Computed values

Task: estimate the r2SCAN result for a sheet of PdZrMoSe6 (Cm) (2 layers) (remark: doubtful).
Answer: work function φ 5.7 eV

Q: What does r2SCAN give for the Ag3Ga2(0001) surface (R-3) (10.7 Å film)?
A: The work function φ is 4.0 eV.

Task: estimate the HSE06 result for a film, in (100) orientation, of CaFe2SiP (about 8 Å thick) (remark: doubtful).
Answer: work function φ 3.8 eV

Q: What does PBEsol give for the Hf2Au3(110) surface (I4/mmm) (4.9 Å film)?
A: The work function φ is 4.4 eV.

Task: estimate the r2SCAN result for the SrYPt2P2(11-20) surface (P-3m1) (6.1 Å film).
Answer: work function φ 4.0 eV

Task: estimate the TPSS result for an atomically thin sheet of PoSbBr (P3m1) (4 layers) (remark: doubtful).
Answer: work function φ 6.4 eV

Task: estimate the r2SCAN-L result for the TaCo4Al5(101) surface (P4/mmm) (8.3 Å film).
Answer: work function φ 4.0 eV

Task: estimate the HISS result for the (110) surface of MgLaCuZn (F-43m) (12.2 Å film).
Answer: work function φ 3.0 eV

Task: estimate the r2SCAN result for the (110) surface of Ca2PtAu (P21/m) (10.2 Å film).
Answer: work function φ 3.9 eV

Q: What does HSE06 give for the SrTl(110) surface (Pm-3m) (17.0 Å film)?
A: The work function φ is 3.0 eV.

Q: What does HSE06 give for the TaIrRh(10-10) surface (P63/mmc) (11.4 Å film)?
A: The work function φ is 3.9 eV.

Task: estimate the PBEsol result for the SrRuSi3(100) surface (I4mm) (6.3 Å film).
Answer: work function φ 3.8 eV

Task: estimate the r2SCAN result for a film, in (10-11) orientation, of Ni2AuIn4 (about 7 Å thick (on the ordered crystal's own axes)).
Answer: work function φ 4.1 eV

Q: What does r2SCAN give for an atomically thin sheet of NbSn3S8?
A: The work function φ is 5.8 eV.

Task: estimate the PBEsol result for the Sc8RuCu2(110) surface (C2/m) (8.9 Å film).
Answer: work function φ 3.2 eV

Task: estimate the BEEF-vdW result for the HfTiInN(10-10) surface (P-3m1) (8.2 Å film).
Answer: work function φ 4.0 eV

Q: What does r2SCAN give for the PdSbF6(001) surface (Fm-3m) (4.2 Å film)?
A: The work function φ is 6.8 eV.

Q: What does PBEsol give for the MoPd3(100) surface (I4/mmm) (7.7 Å film)?
A: The work function φ is 5.0 eV.

Q: What does r2SCAN give for the La8Ag2Al(110) surface (C2/m) (14.8 Å film)?
A: The work function φ is 2.7 eV.

Q: What does LDA give for the (110) surface of CaIn2SnBi2 (Pmc21) (8.6 Å film)?
A: The work function φ is 3.8 eV.

Q: What does OFR2 give for the PtZn3(100) surface (Pmmn) (8.7 Å film)?
A: The work function φ is 4.7 eV.

Q: What does HSE06 give for the La2YRhPd2Sn3(010) surface (Amm2) (6.5 Å film)?
A: The work function φ is 2.6 eV.

Task: estimate the HSE06 result for a (100) film of FePd2Cu (about 8 Å thick ({110} on the underlying tetragonal axes)).
Answer: work function φ 4.6 eV

Q: What does PBEsol give for a P-on-Te substitution (next to 1 Bi and 5 Sb) in a sheet of BiSb3Se4Te2 (1 in 4) (remark: doubtful)?
A: The work function φ is 5.5 eV.